Simulation summary

| formula | space group | functional | onset of direct absorption at 1 per μm [eV] | computed onset above band gap [eV] | onset of direct absorption at 10 per μm [eV] | direct absorption at 589 nm [per μm] | efficiency of an ideal solar cell 0.5 μm thick by direct absorption [%] |
|---|---|---|---|---|---|---|---|
| Mg3CoBr8 | R-3m | r2SCAN+U+rVV10 shifted to the HSE06 gap | 4.16 | 0.39 | 4.76 | 0.00 | 0.0 |
| high-temperature clinoenstatite (MgSiO3) | C2/c | r2SCAN shifted to the HSE06 gap | 7.09 | 0.51 | 8.20 | 0.00 | 0.0 |
| La2O9SiTi2 | C2/m | r2SCAN shifted to the HSE06 gap | 4.50 | 0.24 | 4.86 | 0.00 | 0.0 |
| C7H14ClNO6 | P-1 | r2SCAN+rVV10 shifted to the HSE06 gap | 5.58 | 0.05 | 6.98 | 0.00 | 0.0 |